Computed values

formula	symmetry	system	method	remark	result
C	Fd-3m	Au on C's site, net spin 1 μB at charge +2 and 2 μB at charge +1	DFT-r2SCAN	the spin is unsure; this method missed its lab check	transition level above valence band (+2/+1) 0.27 eV; transition level below conduction band (+2/+1) 4.09 eV
Ru(acac)3 adsorbed on Al-terminated RuAl(100) precovered with 14.9 Al per nm²	-	1.61 nm² cell, acac: acetylacetonate	r²SCAN+rVV10//rev-vdW-DF2	the same calculation in rev-vdW-DF2 missed its lab check on clean surfaces; the layer is metastable	adsorption energy (negative if bound) -4.08 eV
interstitial O atom in the vicinity of the a-Al2O3/a-InGaZn4O7 interface	-	interface 2, 6.4 Å deep in a-InGaZn4O7, charge 0 with 3 In neighbours, charge -2 with 3 In neighbours, Fermi energy at the a-InGaZn4O7 valence-band top, O2-molecule reservoir	HISS	one site in one model; its depth differs with its charge; not checked against measurements	formation energy (charge -1) 3.54 eV
Al(acac)(CH3)2(ads) → Al(CH3)2(ads) + acac(ads) on Ni2Al3(10-11) with Al termination	-	acac: acetylacetonate	harmonic transition-state theory on rev-vdW-DF2	this method missed its lab check on barriers; DFT didn't follow the whole path	log10 of the forward rate constant in s⁻¹ (200 °C) 2.1; log10 of the forward rate constant in s⁻¹ (300 °C) 4.2; log10 of the forward rate constant in s⁻¹ (400 °C) 5.7; log10 of the backward rate constant in s⁻¹ (300 °C, per site at unit coverages) 8.5; log10 of the reaction probability per collision from the gas (300 °C) 0.0
SiGe (F-43m) with Cd on 3.12% of the Si sites (7.3×10²⁰ cm⁻³)	-	ordered alloy, periodic array of neutral dopants, at the undoped r2SCAN lattice	DFT-r2SCAN	not checked against measurements	mean linear lattice strain if the cell were freed 0.254 %; linear lattice strain per dopant density 3.46 Å³; calculated change in the band gap from the dopants' lattice strain alone 0.012 eV
the gas-phase protolysis WBr4I + HI → WBr3I2 + HBr	-	-	PBE0-D3(BJ)//ωB97X-D3(BJ)	the same calculation in ωB97M-V missed its lab check on activation energies; strong spin-orbit coupling is left out	activation enthalpy at 298 K (from separated reactants, doublet path) 2.1 kJ/mol
gaseous CF3CF=CHF	-	name: (Z)-1,2,3,3,3-pentafluoropropene	binary-encounter-Bethe (BEB) theory on G0W0 levels//ωB97X-D3(BJ)	not checked against measurements	total electron-impact ionization cross section at 12 eV 0.0602 Å²; total electron-impact ionization cross section at 15 eV 0.299 Å²; total electron-impact ionization cross section at 20 eV 1.44 Å²; total electron-impact ionization cross section at 30 eV 4.62 Å²; total electron-impact ionization cross section at 50 eV 8.34 Å²; total electron-impact ionization cross section at 70 eV 9.94 Å²
wz-ZnO with Sn and compensating vacancies on 2.08% and 2.08% of the cation lattice sites, respectively	-	fully relaxed, single Zn46SnO48 SQS	r²SCAN+rVV10	-	mean Bader charge of Zn 1.29 e; mean Bader charge of Sn 2.44 e; mean Bader charge of O -1.29 e
bixbyite indium(III) oxide	Ia-3	Mo–F complex (Mo_In–F_i), charge +1, spin 1/2, on the In site with 6 O at a mean 2.19 Å, about C1 symmetry, nucleus: Mo with 6 O at 1.85 to 2.18 Å and 1 F at 2.07 Å, part of the defect and with the most spin	PBEsol on HSE06 geometries	-	net spin on the atom (in its Voronoi cell) 0.723 electrons
bare m-HfO2(001) surface	-	surface Hf atom (bonded to 5 O, and to C of the adsorbate; 0.7 Å below the adsorbate-free surface's top heavy atom) beside intact adsorbed InMe3, surface coverage 0.95 nm⁻²	PBEsol ΔSCF on r²SCAN+rVV10 geometries	its lab check passed, but had no case like this; the surface is metastable, as it has a lower form; less sure for a transition metal in a compound	core-level Hf 4f7/2 binding-energy shift (relative to the substrate's own line) 0.02 eV
gaseous WCl	-	name: tungsten monochloride	G0W0@ωB97X-D3(BJ)//ωB97X-D3(BJ)	not checked against measurements	binding energy of occupied level 7 (counted from the highest, with levels of like energy grouped) 12.8 eV; binding energy of occupied level 8 (counted from the highest, with levels of like energy grouped) 23.9 eV
amorphous Ga-Zn mixed oxide with a molar Ga-to-Zn ratio of 1:5	-	Ga atom (bonded to 4 O at 1.82 to 1.88 Å), pristine, quenched model 5	HSE06 on r²SCAN geometries	such values missed their lab check; a learned potential made the glass	quadrupole coupling C_Q of ⁷¹Ga 11.6 MHz